According to DFT-r2SCAN, Hf4AlC2O [P-6m2, #187] has an average net Bader charge per Hf atom of 1.71 e, an average net Bader charge per Al atom of -0.86 e, an average net Bader charge per C atom of -2.26 e and an average net Bader charge per O atom of -1.47 e.
According to DFT-r2SCAN, Sc6GeS3 [P21/m, #11] has an average net Bader charge per Sc atom of 1.27 e, an average net Bader charge per Ge atom of -2.20 e and an average net Bader charge per S atom of -1.80 e.
According to r²SCAN+rVV10, Cs3MoSe3 [C2/m, #12] has an average net Bader charge per Cs atom of 0.78 e, an average net Bader charge per Mo atom of 0.92 e and an average net Bader charge per Se atom of -1.08 e.
According to DFT-r2SCAN, MnRuSi [Pnma, #62] has an average net Bader charge per Mn atom of 0.84 e, an average net Bader charge per Ru atom of -1.30 e and an average net Bader charge per Si atom of 0.46 e.